{"compound": "vacuum-separated HfO₂ (112) slab containing 10 cation planes and constructed from the tetragonal structure (space group P42/nmc)", "system": "Miller indices referred to a 3.6 × 3.6 × 5.2 Å cell, clean surface", "method": "r2SCAN+rVV10", "remark": "not checked against measurements; the film left that phase as it relaxed, and what it became depends on the search", "slab energy in excess of the bulk crystal divided by the total area of both surfaces [J/m^2]": 1.718, "relative energy with the bulk monoclinic (P21/c) phase set to zero [meV per cation]": 517.6, "absolute value of the vacuum-level discontinuity across the film [eV]": 0.01}